First-principles data

reaction Cu(P(CH3)3)(acac)* → Cu(acac)* + P(CH3)3* on Al-terminated θ-CuAl2(001) precovered with 1.6 acac per nm², 1.83 nm² cell, acac: acetylacetonate by rev-vdW-DF2 (remark: this method missed its lab check on clean surfaces' barriers; the surface itself rearranges; an adsorbed state may be short-lived; it may split as it lands; the saddle has no imaginary mode on a rigid slab) => activation energy from the adsorbed reactant 0.73 eV
the reaction Rh(acac)(cod)* → Rh(acac)* + cod* on Rh(211) precovered with 7.3 CO per nm², 1.78 nm² cell, acac: acetylacetonate, cod: 1,5-cyclooctadiene by optB88-vdW//rev-vdW-DF2 (remark: the same calculation in rev-vdW-DF2 missed its lab check on clean surfaces' barriers; DFT didn't follow the whole path) => activation energy from the adsorbed reactant 2.85 eV, apparent activation energy relative to the gas-phase reactant 0.63 eV
CHCCCHCCHO* → CHCCCHCCO* + H* on Ir(100) by RPBE//rev-vdW-DF2 => activation energy from the adsorbed reactant 0.40 eV
reaction Si2H6* → 2 SiH3* on Si-terminated C54-TiSi2(111) precovered with 5.9 I per nm², in-plane cell area 1.36 nm² by optB88-vdW//rev-vdW-DF2 (remark: the same calculation in rev-vdW-DF2 missed its lab check on clean surfaces' barriers; the layer has a lower arrangement that the search missed; the saddle has no imaginary mode on a rigid slab; the surface itself rearranges; the layer rearranges into a higher form than its reference, and a lower one may exist) => activation energy from the adsorbed reactant 1.47 eV, apparent activation energy relative to the gas-phase reactant 0.97 eV
dissociation of adsorbed HCOOH into adsorbed CHOH and O on Ru(0001) with 1.3 preadsorbed Cp ligands per nm², in-plane cell area 1.59 nm² by r²SCAN+rVV10//rev-vdW-DF2 (remark: the same calculation in rev-vdW-DF2 missed its lab check on clean surfaces' barriers) => activation energy from the adsorbed reactant 0.82 eV
SiH₄* dissociation to SiH₃* + H* over Si-precovered, Si-terminated Mo₃Si(110) (17.7 adatoms/nm²), in-plane cell area 1.35 nm² by rev-vdW-DF2 (remark: this method missed its lab check on clean surfaces' barriers; the saddle has no imaginary mode on a rigid slab; the search may have missed a lower arrangement of the layer) => activation energy from the adsorbed reactant 0.73 eV, apparent activation energy relative to the gas-phase reactant 0.39 eV
splitting of surface-bound Ru(CH₃CH(CH₂)CH₃)Cl(CO)₃ into RuCl(CO)₃ and CH₃CH(CH₂)CH₃ adsorbates on the aluminum/ruthenium-terminated (110) face of RuAl by optB88-vdW//rev-vdW-DF2 (remark: the same calculation in rev-vdW-DF2 missed its lab check; a ligand is bound by another atom than usual; only an estimate, as no saddle converged) => activation energy from the adsorbed reactant 1.75 eV
reaction HiPr-amd* → iPr-amd* + H* on Al-terminated Ni2Al3(10-11), HiPr-amd: N,N'-diisopropylacetamidine, iPr-amd: N,N'-diisopropylacetamidinate by RPBE//rev-vdW-DF2 => activation energy from the adsorbed reactant 1.11 eV, apparent activation energy relative to the gas-phase reactant 0.65 eV
reaction Ni(dmap)2* → Ni(CH3N(CH3)CHCH(CH3)O)(dmap)* + H* on Ni/Si-terminated NiSi(111) precovered with 5.2 Cl per nm², 1.54 nm² cell, dmap: 1-dimethylamino-2-propoxide by optB88-vdW//rev-vdW-DF2 (remark: the same calculation in rev-vdW-DF2 missed its lab check on clean surfaces' barriers; the layer rearranges into a higher form than its reference, and a lower one may exist; the search may have missed a lower arrangement of the layer) => activation energy from the adsorbed reactant 1.19 eV, apparent activation energy relative to the gas-phase reactant -1.77 eV
the reaction SiH3CH3* → CH3* + SiH3* on Si-terminated tetragonal WSi2(112) precovered with 18.5 W per nm², 1.24 nm² cell by optB88-vdW//rev-vdW-DF2 (remark: the same calculation in rev-vdW-DF2 missed its lab check on clean surfaces' barriers; an adsorbed state may be short-lived; it may split as it lands; the layer is metastable; only an estimate, as no saddle converged; further bonds break past the saddle) => activation energy from the adsorbed reactant 0.10 eV
CH₃CH₂CH₂CH₂* → CH₃CH₂CH₂CH* + H* on Co/Si-terminated CoSi₂(110) by rev-vdW-DF2 (remark: this method missed its lab check; the barrier may be too low, as DFT didn't follow the whole path) => activation energy from the adsorbed reactant 0.62 eV
dissociation step *SiICH₃ → *CH₃ + *SiI on the (0001) facet of Ti₅Si₃ terminated by both Si and Ti by RPBE//rev-vdW-DF2 (remark: the program warned about an electronic state; the saddle has no imaginary mode on a rigid slab) => activation energy from the adsorbed reactant 1.24 eV
reaction SiH3N(CH3)2* → N(CH3)2* + SiH3* on Ru/Si-terminated CsCl-type RuSi(110) precovered with 2.1 tmm per nm², 0.97 nm² cell, tmm: trimethylenemethane by optB88-vdW//rev-vdW-DF2 (remark: the same calculation in rev-vdW-DF2 missed its lab check on clean surfaces' barriers; an adsorbed state may be short-lived; it may split as it lands; the layer rearranges into a higher form than its reference, and a lower one may exist; only an estimate, as no saddle converged) => activation energy from the adsorbed reactant 1.62 eV
reaction Al(C2H5)2(Cp)* → Al(C2H5)2* + (Cp)* on Al/Cu-terminated η2-CuAl(001) (axes b < c < a) by rev-vdW-DF2 (remark: this method missed its lab check; an adsorbate's ring lies on the surface, and has nearly left its metal) => activation energy from the adsorbed reactant 0.26 eV
splitting of chemisorbed HCl into chlorine and hydrogen adatoms on Mo(321) pre-covered by chlorine at 7.2 atoms/nm², in-plane cell area 1.11 nm² by rev-vdW-DF2 (remark: this method missed its lab check on clean surfaces' barriers; the saddle has no imaginary mode on a rigid slab; the saddle is mainly another motion than the bond's breaking; the top lies below the separated reactants or products) => activation energy from the adsorbed reactant -0.01 eV, Ea of the reverse step, with the products adsorbed apart as the reference 2.05 eV
reaction Al(CH3CH(CH2)CH3)3* → Al(CH3CH(CH2)CH3)2* + CH3CH(CH2)CH3* on Al/Sc-terminated Al3Sc(111) precovered with 2.5 (Cp) per nm², in-plane cell area 2.03 nm² by rev-vdW-DF2 (remark: this method missed its lab check on clean surfaces' barriers; the surface itself rearranges) => activation energy from the adsorbed reactant 0.92 eV